Simulation summary

We ran PBEsol on r2SCAN geometries on an K atom dissolved interstitially in amorphous HfSiO₄ (net charge +1, Fermi energy at midgap, cell average over ground-state sites) (remark: not checked against measurements; a learned potential made the glass; the glass settled further in some cells) and found that its E_sol vs. bulk K is -2.81 eV and its dissolution energy with respect to a free K atom is -3.74 eV.
We ran binary-encounter-Bethe (BEB) theory on G0W0 levels//ωB97X-D3(BJ) on gaseous Ir(cod) (name: (1,5-cyclooctadiene)iridium) (remark: not checked against measurements) and found that its electron collisional ionisation rate coefficient in a Maxwellian plasma with kT_e = 2 eV is 2.8e-15 m³/s, its electron collisional ionisation rate coefficient in a Maxwellian plasma with kT_e = 3 eV is 1.4e-14 m³/s, its electron collisional ionisation rate coefficient in a Maxwellian plasma with kT_e = 5 eV is 6.5e-14 m³/s and its electron collisional ionisation rate coefficient in a Maxwellian plasma with kT_e = 10 eV is 2.7e-13 m³/s.